Computed values

compound & system & method & remark & result \\
\hline
(2×1)-reconstructed Si(100) with OH/H-capped dimers (one of each per dimer), every OH on the same side of the row & etch step (*Si)2(*SiH)Si(OH) + HCl(g) → (*Si)(*SiH)SiCl(OH) + *SiH (HCl breaking the Si-Si back bond), 1.18 nm² cell & r2SCAN+rVV10 & - & Si-Cl distance of the newly formed bond in the product 2.08 Å; Si-H distance of the newly formed bond in the product 1.49 Å \\
amorphous SiO₂ surface with a coverage of 4.1 OH/nm² & etch step (*O)3SiCl + HCl(g) + H2O(g) → (*O)2SiCl2 + *OH + H2O(g) (HCl breaking the Si-O back bond, with H2O as the proton's relay), at the Si that starts bonded to O at 1.60, O at 1.62, O at 1.64 and Cl at 2.04 Å, whose 1.64 Å bond breaks, 1.45 nm² cell & r2SCAN+rVV10 & one patch of a glass that a learned potential made; one site of one small amorphous model; the reference surface relaxed to a lower form; the surface is metastable, as it has a lower form & product Si-Cl bond length (new bond) 2.02 Å; product O-H bond length (new bond) 0.96 Å \\